Computed values

Crystal; Symmetry; System; Theory; Remark; Result
Ir(111) (clean surface); -; adsorbed product of the step GaMe3 → GaMe2* + Me*, at a coverage of 0.98/nm²; r2SCAN on r2SCAN+rVV10 geometries; the product may have lower forms; work function Φ of the adsorbate/substrate system 5.01 eV
Ru(0001) (clean surface); -; "surface Ru atom (bonded to H and 9 Ru; level with the adsorbate-free surface's top heavy atom; one of 4 alike) beside reacted SiH3(NMe2) (split into C2H6NSi (on Ru) and 3 × H (on Ru)), at a coverage of 0.99/nm²"; r2SCAN+rVV10; other products may be lower; "d(Ru–H) 1.95 Å; min. Ru-Ru bond distance 2.57 Å; maximum bond distance r_max(Ru–Ru) 2.72 Å"
anatase TiO₂; -; Cu in an interstitial position (Cuᵢ); DFT-HSE06; -; "r_min(Cu–O), charge state q = +3 1.80 Å; r_min(Cu–O), charge state q = +2 1.90 Å; r_min(Cu–O), charge state q = +1 2.00 Å"
gaseous BMe(NEt2)⁻; -; singlet, anion of: (diethylamido)(methyl)boron; ωB97X-D3(BJ); "more diffuse functions might bind the anion more; the ion is at best metastable"; "Hirshfeld charge q(B) -0.39 e; total Hirshfeld charge of the methyl group -0.28 e; net charge on the diethylamido moiety from Hirshfeld population analysis -0.33 e"
transition state of the gas-phase reaction Al(CH3CH(CH3)O)(CH3)2 + Si(OH)(OSiH3)3 → Al(CH3CH(CH3)O)(CH3)(OH) + Si(CH3)(OSiH3)3; -; "singlet path; second reactant: a molecular model of a lone silanol; surface modeled: silica"; ωB97X-D3(BJ); -; "absolute value of the imaginary frequency 76 cm^-1; Hirshfeld partial charge summed over the first reactant's atoms 0.20 e"
gas-phase ion-pair dissociation e⁻ + WCl₂(OH) → WCl(OH)⁺ + Cl⁻ + e⁻; -; -; ωB97M-V//ωB97X-D3(BJ); not checked against measurements; thermochemical threshold Eth(0 K) 8.25 eV
gaseous PtBr(CO)⁻; -; anion of: bromo(carbonyl)platinum; ωB97M-V//ωB97X-D3(BJ); -; ground-state spin multiplicity (2S + 1) 1
second transition state in the aqueous oxidation of the Si-Si bond of Si(SiH3)3-SiH3 (a cluster model of silicon) by HO2⁻; -; "3 further explicit waters, etchant at 1 mol/L, multistep oxidation; at this point: Si-Si breaks"; B3LYP-D4/C-PCM; -; "Si–Si(leaving group) distance 3.049 Å; absolute value of the imaginary frequency 45 cm^-1"
amorphous HfO2 with 6.7 OH per nm²; -; "H2O adsorbed on a full inhibitor layer of benzenethiol (bound by PhSH + OH* → C6H5S* + H2O; 4.2 per nm²), 1.19 nm² cell"; optB88-vdW//r2SCAN+rVV10; "r2SCAN+rVV10 missed its lab check on layers' densities and losses; one patch of a glass that a learned potential made"; molecular adsorption energy (negative if bound) -1.05 eV
gaseous PF2Cl⁻; -; doublet, anion of: chlorodifluorophosphine; ωB97X-D3(BJ); -; "harm. freq. (mode 1/6, ascending) 89 cm^-1; harm. freq. (mode 2/6, ascending) 146 cm^-1; harm. freq. (mode 3/6, ascending) 190 cm^-1; harm. freq. (mode 4/6, ascending) 381 cm^-1; harm. freq. (mode 5/6, ascending) 610 cm^-1; harm. freq. (mode 6/6, ascending) 806 cm^-1"
reaction Co(tmeda)Cl2* + SiH3* → Co(tmeda)Cl* + SiH3Cl* on Si-terminated CoSi2(111); -; tmeda: tetramethylethylenediamine; r2SCAN+rVV10//rev-vdW-DF2; this method puts whole depositions too far uphill; energy change of the surface reaction, each species adsorbed on its own 0.51 eV
gaseous SiCpMe; -; name: (cyclopentadienyl)(methyl)silicon; PBE0-D3(BJ)//ωB97X-D3(BJ); not checked against measurements; "vertical ionization energy 7.80 eV; adiabatic IP 6.96 eV; AEA with rearrangement upon electron attachment 0.36 eV; anion VDE (rearranged anion structure) 1.01 eV"
gaseous Hf(NMe2)3(NEtMe)⁺; -; doublet, cation of: tris(dimethylamido)(ethylmethylamido)hafnium; ωB97X-D3(BJ); -; zero-point vibrational energy 9.720 eV
dissociation of Si₃H₈* into SiH₃SiH₂SiH₂* and H* on the Si-terminated TiSi(210) surface (lattice parameters b < c < a); -; -; harmonic transition-state theory on rev-vdW-DF2; "this method missed its lab check on barriers; it probably has a faster way to split"; log10 of the fraction of gas-phase collisions with the surface that lead to reaction at 300 °C 0.0
amorphous Ta₂O₅ with 4.7 OH/nm²; -; "reaction [C2H5O]* + Ru(tmm)(CO)3 → [C2H5O]Ru(tmm)(CO)2* + CO (Ru(tmm)(CO)3 = tricarbonyl(trimethylenemethane)ruthenium) at a full inhibitor layer of ethanol (bound by EtOH + OH* → C2H5O* + H2O; 4.7 per nm²), less one molecule per cell,, supercell area of 1.27 nm²"; ωB97M-V//r2SCAN+rVV10; "not checked against measurements; an unconfirmed saddle; one patch of a glass that a learned potential made; the slab has a lower form"; "ETS relative to the separated reactants 1.00 eV; ETS − EIS, with the adsorbed state as initial state (IS) 1.71 eV"
amorphous Si₃N₄ surface with 4.3 NH₂ nm⁻² and 4.3 NH nm⁻²; -; "reaction [C5HF6O2]* + HfCp(NMe2)3 → NMe2* + [C5HF6O2]Hf(C5H5)(NMe2)2 (HfCp(NMe2)3 = (cyclopentadienyl)tris(dimethylamido)hafnium) at a full inhibitor layer of hexafluoroacetylacetone (enol) (bound by Hhfac + NH2* → C5HO2F6* + NH3; 1.7 per nm²), less one molecule per cell,, in-plane cell area 1.16 nm², pressure of the gas 10 Pa"; transition-state theory on optB88-vdW//r2SCAN+rVV10; "not checked against measurements; a higher saddle may lie on the way; from a constrained structure, not a true saddle; its edge-sharing tetrahedra may be unusually reactive; one patch of a glass that a learned potential made; other bonds change too; the slab has a lower form; with estimated vibrations"; log10 of the first-order rate constant for reaction of the adsorbed species, in s⁻¹, at 250 °C -12.5
dissociative ionization of gaseous TiCl₄(NH₃) by electron impact to give TiCl₄ + NH₃⁺ + 2 e⁻; -; -; r2SCAN-D4//ωB97X-D3(BJ); not checked against measurements; thermochemical threshold Eth(0 K) 10.58 eV
the reaction Mo((CH3)3CN)2(N(CH3)2)2* → Mo((CH3)3CN)(N(CH3)2)2* + (CH3)3CN* on Si-terminated tetragonal MoSi2(112) precovered with 15.7 Si per nm²; -; 1.65 nm² cell; r2SCAN+rVV10//rev-vdW-DF2; "the same calculation in rev-vdW-DF2 missed its lab check on clean surfaces' barriers; the surface itself rearranges; the layer rearranges into a lower form than its reference; the search may have missed a lower arrangement of the layer; the layer is metastable; only an estimate, as no saddle converged"; "activation energy from the adsorbed reactant 1.59 eV; transition-state level on the energy profile, with the gas-phase reactant as zero -1.76 eV"
Cu; Fm-3m; free-standing 0.72 nm thick (100) film, 4 atomic layers, with 7.8 Cl atoms/nm² adsorbed in an ordered layer on the top face, 300 K, current along [011]; RPBE on rescaled r2SCAN geometries; not checked against measurements; "conductance per unit width in the ballistic limit 6.79 G₀/nm; ballistic electrical conductance divided by cross-section area 0.716 ×10¹⁵ S/m²; Sharvin conductance per unit area relative to the bulk value 0.640; ratio of electrical conductivity to that of the bulk for a common constant relaxation time 0.445; ballistic conductance relative to the clean film along the same crystal direction 0.635"
aqueous conversion of [Bi(C5H7O2)(H2O)6]²⁺ (dodecahedral, singlet, ligand bound by 2 carbonyl O) to [Bi(C5H7O2)(H2O)5]²⁺ (capped octahedral, singlet, ligand bound by 2 carbonyl O); -; "balanced by liquid water; ligand, in any protonation state: acetylacetonate"; ωB97M-V/SMD//B3LYP-D4 with 12 explicit outer waters and a learned potential's vibrations; "not checked against measurements; unsure by about 10 kJ/mol"; standard Gibbs energy difference (products − reactants) at 25 °C 1.0 kJ/mol
atomic C on the stepped Mo(321) surface; -; 1.8 C atoms/nm², most stable site; BEEF-vdW on rescaled rev-vdW-DF2 geometries; the same calculation in rev-vdW-DF2 missed its lab check on pure metals; chemisorption energy of C for μ_C = E(CH₄) − 2 E(H₂) (gas-phase references, negative if exothermic) 1.09 eV
RuO + I⁻ channel of DEA to gaseous RuOI; -; -; B2GP-PLYP-D3(BJ)//ωB97X-D3(BJ); "not checked against measurements; a ground state's spin is unsure"; thermochemical threshold Eth(0 K) -0.34 eV
w-Al₀.₇₅Sc₀.₂₅N with 2.08% As on the anion sublattice; -; zero stress, single Al₃₆Sc₁₂N₄₇As SQS, monodomain state; DFT-PBEsol; the same calculation in r2SCAN+rVV10 missed its lab check; "piezoelectric coefficient d33 16.4 pm/V; piezoelectric coefficient d31 -6.0 pm/V; piezoelectric coefficient d15 -2.8 pm/V; effective piezoelectric coefficient d33,f of a clamped film along c 9.94 pm/V"
Si(SiH₃)₂(OH)-GeH₃ + CH3C(O)OOH reaction in water (Si-Ge bond oxidation, cluster model of SiGe); -; 3 additional explicit water molecules, 1 M etchant, stepwise oxidation; LC-ωPBE-D3(BJ)/SMD//B3LYP-D4; "this method missed its lab check; the change with temperature is unreliable; ωB97M-V's barriers for Ge and SiGe are far above those from measured etch rates"; per-bond log10 TST rate (rate in s⁻¹) for 1 M etchant at T = 80 °C -4.4